Crystal  Symmetry  System  Theory  Remark  Result
cubic BaZrO3  Pm-3m  Sc substituting for Ba, 1 in 8  GGA-PBEsol  doubtful: the result may have an error that comes from the set-up or the analysis  average distance from the dopant site to its 12 nearest neighbors 2.859 Å
CsCl-type CoSi  Pm-3m  Au substituting for Co, 1 in 16  SevenNet-0 (machine-learned potential)  -  substitution energy 2.53 eV